Computed values

[PBEsol] NiCo2W (P4/mmm, tetragonal), neutral Co-site vacancy (V_{Co}), vs. pure elements, 32 atoms/cell: formation energy = 2.24 eV
[MACE-MPA-0 (machine-learned potential)] Al4PtIr3 (P4/mmm, tetragonal), neutral H interstitial (H_{i}), vs. pure elements, 32 atoms/cell: formation energy = 1.07 eV
[OFR2] Ti2Se3 (P-31c, trigonal), neutral Ti-site vacancy (V_{Ti}) (site 2 of 3), Ti-rich case, periodic cell with 40 atoms (remark: doubtful: it includes the strain energy of another functional's geometry): formation energy = 1.80 eV
[PBEsol] Ir6FeW (P4/mmm, tetragonal), neutral W-site vacancy (V_{W}), vs. pure elements, 32 atoms/cell: formation energy = 4.09 eV